Simulation summary

According to r²SCAN shifted to the HSE06 gap, rhombohedral K<sub>2</sub>ZnGeF<sub>6</sub> (space group R-3, no. 148) has a n<sub>∞</sub> of 1.61, an optical dielectric constant of 2.60, a real part of the complex refractive index at 589 nm of 1.64, a long-wavelength refractive-index anisotropy of 0.004, a birefringence at a wavelength of 589 nm of 0.003 and an Abbe no. of 33.
At the hybrid DFT (HSE06) level, triclinic InV(BF<sub>4</sub>)F<sub>2</sub> (space group P1, no. 1) shows a max abs(m) in V atomic spheres of 2.19 μ_B.
At the r²SCAN+rVV10 level, C16H13N3O6S (space group P-1) shows a formation enthalpy of -0.23 eV/atom.
At the r²SCAN+rVV10 level, triclinic C<sub>22</sub>H<sub>26</sub>F<sub>4</sub>I<sub>2</sub>N<sub>4</sub>O<sub>2</sub> (space group P-1, no. 2) shows a C<sub>11</sub> of 18.3 GPa, a C<sub>12</sub> of 6.1 GPa, a C<sub>13</sub> of 14.0 GPa, a C<sub>22</sub> of 29.5 GPa, a C<sub>23</sub> of 8.7 GPa and a C<sub>33</sub> of 23.5 GPa.
At the DFT (r2SCAN) level, rhombohedral HfTa(AsO<sub>4</sub>)<sub>3</sub> (space group R3c, no. 161) shows a hole effective mass in the ab plane of 7.6 m_e and an effective mass of holes in the c direction of 6.1 m_e.
At the DFT (r2SCAN) level, hexagonal Pd<sub>3</sub>B (space group P6<sub>3</sub>22, no. 182) shows an interband ε<sub>2</sub> at 0.5 eV of 54, an interband ε<sub>2</sub> at 0.75 eV of 36, an interband ε<sub>2</sub> at 1 eV of 27, an interband ε<sub>2</sub> at 1.25 eV of 29, an interband ε<sub>2</sub> at 1.5 eV of 22 and an interband ε<sub>2</sub> at 2 eV of 16.
According to DFT (r2SCAN), hexagonal K<sub>2</sub>SnSi<sub>3</sub>O<sub>9</sub> (space group P6<sub>3</sub>/m, no. 176) has a mean Bader charge on potassium atoms of 0.89 e, a mean Bader charge on tin atoms of 2.73 e, a mean Bader charge on silicon atoms of 3.33 e and a mean Bader charge on oxygen atoms of -1.61 e.
According to DFT (r2SCAN), Y5Al2Te (space group I4/mcm) has a plasma frequency ω<sub>p</sub> of 1.92 eV, an rms electron group velocity at E<sub>F</sub> of 2.10 ×10⁵ m/s, a ρλ of 30.0 ×10⁻¹⁶ Ω m², a minimum unscreened plasma frequency of 1.81 eV, a Drude plasma energy (maximum over directions) of 1.97 eV and an electrical resistivity times electron mean free path (ρ·λ) for transport along the best axis of 28.8 ×10⁻¹⁶ Ω m².
At the r²SCAN+rVV10 level, cubic Cs<sub>2</sub>CuScCl<sub>6</sub> (space group Fm-3m, no. 225) shows a Sc–Cl nearest-neighbor distance of 2.50 Å, a Cu–Cl nearest-neighbor distance of 2.54 Å and a Cs–Cl nearest-neighbor distance of 3.57 Å.
At the DFT (r2SCAN) level, CaAlF5 (space group P21/c) shows a C<sub>44</sub> of 48.3 GPa, a C<sub>55</sub> of 28.7 GPa, a C<sub>66</sub> of 70.7 GPa, a C<sub>15</sub> of 4.9 GPa, a C<sub>25</sub> of 8.9 GPa and a C<sub>35</sub> of -18.5 GPa.
According to DFT (r2SCAN), monoclinic ordered PdIn<sub>0.5</sub>Ga<sub>0.5</sub> (space group P2<sub>1</sub>, no. 4) has a perceptual lightness L* of 82, a color coordinate a* of -1, a CIELAB b* of 7 and a C*<sub>ab</sub> of 7.
At the r²SCAN+U shifted to the HSE06 gap level, Mg₂CoWO₆ (space group R3) shows a refractive index for 589 nm light polarised normal to the c axis of 2.20 and a n (E ∥ c, λ = 589 nm) of 2.17.
At the r²SCAN + SOC level, triclinic C<sub>32</sub>H<sub>28</sub>N<sub>10</sub>O<sub>4</sub>S<sub>2</sub> (space group P-1, no. 2) shows a valence-band spin splitting Δ<sub>v</sub> of 0.00 meV, a linear-in-k valence-band spin-splitting parameter of 0.00 eV Å, a conduction band spin-splitting energy of 0.00 meV and a coefficient α of the linear-in-k spin splitting in the conduction band of 0.00 eV Å.
At the hybrid DFT (HSE06) level, monoclinic Cs<sub>2</sub>(SeH)I (space group P2<sub>1</sub>/m, no. 11) shows a calculated bandgap of 4.09 eV.
According to r²SCAN+rVV10, Sn-119 Mossbauer data on monoclinic Ag<sub>2</sub>CdSnS<sub>4</sub> (space group Pm, no. 6) has a Sn Mössbauer isomer shift with respect to CaSnO<sub>3</sub> or SnO<sub>2</sub> of 1.52 mm/s, a quadrupole splitting ΔE<sub>Q</sub> of Sn of 0.98 mm/s, a principal component of the electric field gradient at the tin site of -11.6 ×10²¹ V/m² and an asymmetry parameter η of the Sn EFG tensor of 0.36.
At the DFT (r2SCAN) level, tetragonal InNb<sub>4</sub>O<sub>5</sub>F (space group P4/mmm, no. 123) shows a wavelength at the reflectance minimum of 470 nm and a R at the reflectance dip of 25 %.
At the DFT (r2SCAN) level, cubic Li<sub>2</sub>RhAl (space group F-43m, no. 216) shows an absorption cross section per unit volume of a small sphere in water from 400 to 700 nm of 23 μm²/μm³ and an absorption cross section per unit volume of a small sphere in water from 700 to 1350 nm of 4.8 μm²/μm³.
At the r²SCAN+rVV10 level, rhombohedral K<sub>4</sub>NaPa<sub>3</sub>S<sub>8</sub> (space group R-3m, no. 166) shows a N(E<sub>F</sub>) including spin-orbit coupling of 0.67 per eV per atom.
At the r²SCAN+U level, triclinic PdCrF<sub>6</sub> (space group P-1, no. 2) shows a compression modulus of 50 GPa.
At the DFT (r2SCAN) level, monoclinic K<sub>2</sub>SeS<sub>2</sub>O<sub>6</sub> (space group P2<sub>1</sub>/c, no. 14) shows a formation enthalpy of -1.58 eV/atom.
At the r²SCAN+rVV10 level, rhombohedral C<sub>15</sub>H<sub>24</sub>CrN<sub>3</sub> (space group R3, no. 146) shows a C<sub>11</sub> of 19.4 GPa, a C<sub>12</sub> of 7.3 GPa, a C<sub>13</sub> of 6.9 GPa, a C<sub>33</sub> of 26.0 GPa, a C<sub>44</sub> of 6.4 GPa and a C<sub>14</sub> of 3.1 GPa.
According to DFT (r2SCAN), L12 CrNi3 (space group Pm-3m) has a m(Cr) of 2.56 μ_B and a m(Ni) of -0.18 μ_B.
According to DFT (r2SCAN), tetragonal VWMo<sub>2</sub> (space group P4/mmm, no. 123) has an atomic volume of 15.1 Å³ per atom.
According to DFT (r2SCAN), tetragonal CaZr<sub>2</sub>Pd<sub>9</sub> (space group P4/mmm, no. 123) has a plasma frequency ω<sub>p</sub> of 3.60 eV, an rms electron group velocity at E<sub>F</sub> of 5.60 ×10⁵ m/s, a ρλ of 22.9 ×10⁻¹⁶ Ω m², a minimum unscreened plasma frequency of 3.52 eV, a Drude plasma energy (maximum over directions) of 3.63 eV and an electrical resistivity times electron mean free path (ρ·λ) for transport along the best axis of 21.7 ×10⁻¹⁶ Ω m².
According to DFT (r2SCAN), hexagonal TaCr (space group P6<sub>3</sub>/mmc, no. 194) has an atomic volume of 15.1 Å³ per atom.
According to DFT (r2SCAN), tetragonal ZrZnGe (space group I4/mmm, no. 139) has a ⟨V<sub>Bader</sub>⟩(Zr) of 15.2 Å³, a ⟨V<sub>Bader</sub>⟩(Zn) of 14.5 Å³ and a ⟨V<sub>Bader</sub>⟩(Ge) of 22.4 Å³.
At the r²SCAN shifted to the HSE06 gap level, tetragonal Fr<sub>2</sub>ZnF<sub>4</sub> (space group I4/mmm, no. 139) shows a n<sub>∞</sub> of 1.61, an optical dielectric constant of 2.58, a real part of the complex refractive index at 589 nm of 1.62, a long-wavelength refractive-index anisotropy of 0.003, a birefringence at a wavelength of 589 nm of 0.003 and an Abbe no. of 74.
At the DFT (r2SCAN) level, cubic BaMg<sub>3</sub>Au (space group Pm-3m, no. 221) shows a principal component of the electric field gradient at the barium site of 0.00 ×10²¹ V/m², a principal component of the electric field gradient at the magnesium site of -3.55 ×10²¹ V/m², an asymmetry parameter η of the Mg EFG tensor of 0.00, a magnitude of C<sub>Q</sub>(Mg) of 17.1 MHz, a highest pure quadrupole resonance frequency of magnesium of 5.12 MHz and a principal component of the electric field gradient at the gold site of 0.00 ×10²¹ V/m².
According to hybrid DFT (HSE06), trigonal AgPdAsO<sub>6</sub> (space group P-31c, no. 163) has a calculated smallest valence-to-conduction band separation at the same k-point of 1.11 eV.
At the DFT (r2SCAN) level, the 119Sn Mössbauer spectrum of BaPd3Sn2 (space group P6mm) shows a Sn Mössbauer isomer shift with respect to CaSnO<sub>3</sub> or SnO<sub>2</sub> of 1.74 mm/s, a quadrupole splitting ΔE<sub>Q</sub> of Sn of 1.21 mm/s, a principal component of the electric field gradient at the tin site of -14.6 ×10²¹ V/m² and an asymmetry parameter η of the Sn EFG tensor of 0.00.
According to r²SCAN+rVV10, monoclinic ordered Cs<sub>0.5</sub>K<sub>1.5</sub>AgP (space group Pm, no. 6) has an atomic volume of 29.2 Å³ per atom.
According to r²SCAN+U, monoclinic MnZr<sub>2</sub>TaO<sub>8</sub> (space group C2/m, no. 12) has a ratio of bulk to shear moduli (K/G) of 2.10, a longitudinal wave velocity of 7.26 km s⁻¹, a shear wave velocity of 3.91 km s⁻¹, a v<sub>m</sub> of 4.37 km s⁻¹, a Debye temperature of 567 K and a lower limit of lattice thermal conductivity of 1.6 W m⁻¹ K⁻¹.